Calculated properties

DFT-r2SCAN gives Hf2ZrMn (P4/mmm) a mean net atomic charge of Hf from Bader analysis of 0.22 e, a mean net atomic charge of Zr from Bader analysis of 0.37 e and a mean net atomic charge of Mn from Bader analysis of -0.81 e.
DFT-r2SCAN gives Bi2EuO4Cl (P4/mmm) a mean net atomic charge of Eu from Bader analysis of 2.12 e, a mean net atomic charge of Bi from Bader analysis of 1.89 e, a mean net atomic charge of O from Bader analysis of -1.28 e and a mean net atomic charge of Cl from Bader analysis of -0.78 e.
r2SCAN+rVV10 gives Pu3CeRb4S8 (R-3m) a mean net atomic charge of Rb from Bader analysis of 0.80 e, a mean net atomic charge of Ce from Bader analysis of 1.87 e, a mean net atomic charge of Pu from Bader analysis of 1.83 e and a mean net atomic charge of S from Bader analysis of -1.32 e.
DFT-r2SCAN predicts that CrInCdS4 (Imma) has a mean net atomic charge of Cd from Bader analysis of 0.96 e, a mean net atomic charge of In from Bader analysis of 1.46 e, a mean net atomic charge of Cr from Bader analysis of 1.45 e and a mean net atomic charge of S from Bader analysis of -0.97 e.
DFT-r2SCAN predicts that Ni4Ti11 (P42/mnm) has a mean net atomic charge of Ti from Bader analysis of 0.69 e and a mean net atomic charge of Ni from Bader analysis of -1.90 e.
DFT-r2SCAN gives dibismuth trisulfate (C2/c) a mean net atomic charge of Bi from Bader analysis of 2.23 e, a mean net atomic charge of S from Bader analysis of 4.09 e and a mean net atomic charge of O from Bader analysis of -1.39 e.
DFT-r2SCAN gives Mo2Hf4C3As3 (C2/c) a mean net atomic charge of Hf from Bader analysis of 1.85 e, a mean net atomic charge of Mo from Bader analysis of 1.03 e, a mean net atomic charge of C from Bader analysis of -1.93 e and a mean net atomic charge of As from Bader analysis of -1.22 e.
DFT-r2SCAN predicts that OsZnCa2O6 (P21/c) has a mean net atomic charge of Ca from Bader analysis of 1.61 e, a mean net atomic charge of Zn from Bader analysis of 1.41 e, a mean net atomic charge of Os from Bader analysis of 2.51 e and a mean net atomic charge of O from Bader analysis of -1.19 e.
DFT-r2SCAN predicts that Ga2NbTi3N2 (P3m1) has a mean net atomic charge of Ti from Bader analysis of 1.46 e, a mean net atomic charge of Nb from Bader analysis of 1.10 e, a mean net atomic charge of Ga from Bader analysis of -0.90 e and a mean net atomic charge of N from Bader analysis of -1.85 e.
DFT-r2SCAN gives Mn2Te3 (P21/m) a mean net atomic charge of Mn from Bader analysis of 0.95 e and a mean net atomic charge of Te from Bader analysis of -0.63 e.
DFT-r2SCAN predicts that BaMg4Ga2 (Cmmm) has a mean net atomic charge of Ba from Bader analysis of 1.16 e, a mean net atomic charge of Mg from Bader analysis of 0.81 e and a mean net atomic charge of Ga from Bader analysis of -2.19 e.
r2SCAN+rVV10 predicts that C6H18N4O7S2 (P-1) has a mean net atomic charge of C from Bader analysis of 0.21 e, a mean net atomic charge of H from Bader analysis of 0.11 e, a mean net atomic charge of O from Bader analysis of -1.03 e, a mean net atomic charge of N from Bader analysis of -0.74 e and a mean net atomic charge of S from Bader analysis of 3.50 e.
r2SCAN+U predicts that CrFeMg14O16 (Pmmm) has a mean net atomic charge of Mg from Bader analysis of 1.74 e, a mean net atomic charge of Fe from Bader analysis of 1.39 e, a mean net atomic charge of Cr from Bader analysis of 1.42 e and a mean net atomic charge of O from Bader analysis of -1.70 e.
DFT-r2SCAN gives Fe12Pr2P7 (P3) a mean net atomic charge of Pr from Bader analysis of 1.49 e, a mean net atomic charge of Fe from Bader analysis of 0.39 e and a mean net atomic charge of P from Bader analysis of -1.09 e.
r2SCAN+U gives Cu3Sr2O4Cl2 (I4/mmm) a mean net atomic charge of Sr from Bader analysis of 1.63 e, a mean net atomic charge of Cu from Bader analysis of 1.13 e, a mean net atomic charge of O from Bader analysis of -1.25 e and a mean net atomic charge of Cl from Bader analysis of -0.83 e.
DFT-r2SCAN predicts that Ga4RhLaGe2 (P4/mmm) has a mean net atomic charge of La from Bader analysis of 1.50 e, a mean net atomic charge of Rh from Bader analysis of -1.04 e, a mean net atomic charge of Ga from Bader analysis of 0.26 e and a mean net atomic charge of Ge from Bader analysis of -0.74 e.